methylated amorphous SiO2 as a model for SiOCH, with 2.8 Si–CH3 nm⁻² and 1.4 OH nm⁻², dichlorobis(cyclopentadienyl)hafnium adsorbed, supercell area of 1.45 nm² by optB88-vdW//r²SCAN+rVV10 (remark: not checked against measurements; one patch of a glass that a learned potential made; the slab may have a lower form) → molecular E_ads, negative for exothermic adsorption -1.07 eV
Ru(0001) (clean surface), methoxo(methyl)bis(methylcyclopentadienyl)hafnium adsorbed on a full inhibitor layer of butanal (bound by butanal → C4H7O* + ½ H2; 3.8 per nm²), less one molecule per cell,, supercell area of 1.57 nm² by rev-vdW-DF2//r²SCAN+rVV10 (remark: not checked against measurements) → molecular E_ads, negative for exothermic adsorption -0.92 eV
W(110) (clean surface), tetrakis(dimethylamido)molybdenum adsorbed, supercell area of 1.13 nm² by rev-vdW-DF2//r²SCAN+rVV10 (remark: this method missed its lab check on desorption; a lower, reacted state exists; the adsorbed molecule has a nearly broken bond) → molecular E_ads, negative for exothermic adsorption -4.29 eV
amorphous Al2O3 with 7.2 OH/nm², H2 adsorbed on a full inhibitor layer of 1,2,4-triazole (bound by triazole + OH* → C2H2N3* + H2O; 2.7 per nm²), supercell area of 1.11 nm² by HSE06-D3(BJ)//r²SCAN+rVV10 (remark: r2SCAN+rVV10 missed its lab check on layers' densities and losses; one patch of a glass that a learned potential made; the slab has a lower form) → molecular E_ads, negative for exothermic adsorption -0.07 eV
Mo(110) (clean surface), H2O adsorbed on a full inhibitor layer of acetylacetone (enol) (bound by Hacac → C5H7O2* + ½ H2; 3.3 per nm²), supercell area of 1.54 nm² by rev-vdW-DF2//r²SCAN+rVV10 (remark: r2SCAN+rVV10 missed its lab check on layers' densities and losses; includes a rearrangement of the surface; the reference surface relaxed to a lower form) → molecular E_ads, negative for exothermic adsorption -0.17 eV
amorphous Si3N4, surface groups: 4.3 NH2/nm² + 4.3 NH/nm², tricarbonyl(trimethylenemethane)ruthenium adsorbed on a full inhibitor layer of hexafluoroacetylacetone (enol) (bound by Hhfac + NH2* → C5HO2F6* + NH3; 1.7 per nm²), less one molecule per cell,, supercell area of 1.16 nm² by ωB97M-V//r²SCAN+rVV10 (remark: not checked against measurements; one patch of a glass that a learned potential made; the slab has a lower form) → molecular E_ads, negative for exothermic adsorption -0.83 eV
amorphous HfO2 with 6.7 OH/nm², MoO2Cl2 adsorbed on a full inhibitor layer of butanethiol (bound by BuSH + OH* → C4H9S* + H2O; 3.3 per nm²), less one molecule per cell,, supercell area of 1.19 nm² by rev-vdW-DF2//r²SCAN+rVV10 (remark: not checked against measurements; one patch of a glass that a learned potential made) → molecular E_ads, negative for exothermic adsorption -0.99 eV